Computed values

RbKFe2I8 (C2/m)
functional: HSE06
computed VBM–CBM gap: 2.2 eV

orthorhombic HfRh (Pnma, No. 62)
functional: r2SCAN
interband imaginary permittivity ε″ at 3 eV: 18
interband imaginary permittivity ε″ at 5 eV: 13

orthorhombic Zr3RhN (Cmcm, No. 63)
functional: r2SCAN
first-neighbor distance r(Zr–N): 2.28 Å
first-neighbor distance r(Zr–Rh): 2.73 Å

monoclinic MnTe3 (P21/c, No. 14)
functional: HSE06
computed VBM–CBM gap: 0.0 eV

Zr2TiNbN (P4/mmm)
functional: r2SCAN
2p orbital population per N atom (occupied states): 4.1
occupied N 2p band center relative to the Fermi level: -4.80 eV

Zr3Al5 (Pmmm)
functional: r2SCAN
ε_1 at 633 nm: 2.7
imaginary relative permittivity (2nk) at 633 nm: 20

La6Ga11TaO28 (C2)
functional: r2SCAN
5d orbital population per La atom (occupied states): 1.1
VBM-referenced center of mass of the occupied La 5d partial DOS: -2.26 eV
4f orbital population per La atom (occupied states): 0.2
VBM-referenced center of mass of the occupied La 4f partial DOS: -1.45 eV
4s orbital population per Ga atom (occupied states): 0.5
VBM-referenced center of mass of the occupied Ga 4s partial DOS: -5.08 eV

Na3YI6 (C2)
functional: r2SCAN+rVV10 shifted to the HSE06 gap
photon energy at which the direct absorption coefficient reaches 1 μm⁻¹: 4.45 eV
computed absorption edge offset above E_g: 0.21 eV
photon energy at which the direct absorption coefficient reaches 10 μm⁻¹: 4.58 eV
direct absorption coefficient at 589 nm: 0.00 per μm
limiting efficiency of a 0.5-micrometre-thick solar cell based on the direct absorption spectrum: 0.0 %

orthorhombic Mg2Pd5Al (Pbam, No. 55)
functional: r2SCAN
reflectance (λ = 450 nm): 58 %
reflectance (λ = 550 nm): 63 %
reflectance (λ = 633 nm): 68 %
reflectance (λ = 650 nm): 69 %

orthorhombic CoNi14Ru (Amm2, No. 38)
functional: r2SCAN
3d orbital population per Co atom (occupied states): 7.7
occupied Co 3d band center relative to the Fermi level: -2.94 eV
3d orbital population per Ni atom (occupied states): 8.8
occupied Ni 3d band center relative to the Fermi level: -2.36 eV
4d orbital population per Ru atom (occupied states): 7.5
occupied Ru 4d band center relative to the Fermi level: -3.22 eV

Tl3SmHo2S6 (C2/m)
functional: r2SCAN+rVV10 shifted to the HSE06 gap
refractive index n_a at 589 nm: 2.75
real part of the refractive index for E ∥ b at 589 nm: 2.75
n(589 nm, E ⊥ ab): 2.84

tetragonal Ti2Sb (I4/mmm, No. 139)
functional: r2SCAN
antimony electric field gradient (V_zz): -1.67 ×10²¹ V/m²
η_Q(Sb): 0.30
absolute value of the nuclear quadrupole coupling constant of antimony: 21.9 MHz
highest Sb NQR frequency: 6.45 MHz

hexagonal Ca2Pd6As3 (P-62m, No. 189)
functional: r2SCAN
unscreened Drude plasma energy: 2.89 eV
minimum Drude plasma frequency over polarization directions: 2.63 eV
energy of the lowest plasmon mode: 11.38 eV
solar absorptance of an opaque sample: 45 %
light transmittance τ_v of a 10 nm layer: 25 %
spectral width of the hyperbolic regime: 0.00 eV

Mg4In4Sn5 (I4/m)
functional: r2SCAN
spectral width of the hyperbolic regime: 0.00 eV
mean imaginary part of the interband dielectric function from 800 to 2500 nm: 94

monoclinic Ba4CdRu3O12 (C2/m, No. 12)
functional: r2SCAN
energy above the hull (EAH): 10 meV/atom
crystal binding energy relative to isolated atoms: 5.17 eV/atom
density ρ: 6.59 g/cm^3

BaPd2Sb (Pmmn)
functional: r2SCAN+rVV10
5p orbital population per Sb atom (occupied states): 3.9
occupied Sb 5p band center relative to the Fermi level: -3.26 eV

cubic Nb6Zn6N (Fd-3m, No. 227)
functional: r2SCAN
plasma frequency ω_p: 2.28 eV
r.m.s. Fermi speed: 2.98 ×10⁵ m/s
ρ·λ: 29.0 ×10⁻¹⁶ Ω m²

La2RuPN (P4/nmm)
functional: r2SCAN
single-crystal elastic constant C11: 194 GPa
single-crystal elastic constant C12: 59.8 GPa
single-crystal elastic constant C13: 73.6 GPa
single-crystal elastic constant C33: 118 GPa
single-crystal elastic constant C44: 45.6 GPa
single-crystal elastic constant C66: 85.3 GPa

tetragonal ZrTe4 (P4/mcc, No. 124)
functional: r2SCAN+rVV10
resistivity × MFP, worst axis: 68.6 ×10⁻¹⁶ Ω m²

trigonal Ba3CdPu2O9 (P-3m1, No. 164)
functional: r2SCAN
average volume per atom: 16 Å3/atom

monoclinic Y6Si2BiTe3 (C2/m, No. 12)
functional: r2SCAN+rVV10
CIE L*: 66
color coordinate a*: 1
CIELAB yellow-blue coordinate b*: 1
metric chroma C*_ab: 2

hexagonal MgTa2N3 (P63/mcm, No. 193)
functional: r2SCAN
computed VBM–CBM gap: 0.0 eV

triclinic Pd2Cu2Au5 (P-1, No. 2)
functional: r2SCAN
ε_1 at 633 nm: -8.6
imaginary relative permittivity (2nk) at 633 nm: 14

orthorhombic Ca2Ru2Zn (Immm, No. 71)
functional: r2SCAN
4d orbital population per Ru atom (occupied states): 7.8
occupied Ru 4d band center relative to the Fermi level: -2.00 eV
3d orbital population per Zn atom (occupied states): 10
occupied Zn 3d band center relative to the Fermi level: -7.20 eV